- NaSb(PO4)2 in C2/m: r2SCAN meta-GGA ΔE_f -2.12 eV per atom